Computed values

gaseous SiH3CH3, 10 Pa in 100 Pa of N2 by unimolecular rate theory on ωB97M(2)//PBE0-D3(BJ) (remark: the same calculation in ωB97M-V missed its lab check on main-group rates) → log10 of the total unimolecular decomposition rate constant in s⁻¹ at 100 °C, one-step channels -23.0, log10 of the total unimolecular decomposition rate constant in s⁻¹ at 200 °C, one-step channels -15.1, log10 of the total unimolecular decomposition rate constant in s⁻¹ at 300 °C, one-step channels -10.0, log10 of the total unimolecular decomposition rate constant in s⁻¹ at 400 °C, one-step channels -6.4, T(k_tot = 0.01 s⁻¹) for one-step unimolecular decomposition 585 °C
3C-CSi in No. 216, Pb on the Si site, neutral by r²SCAN → onsite force constant Φii of the lead atom along any direction 23.6 eV/Å²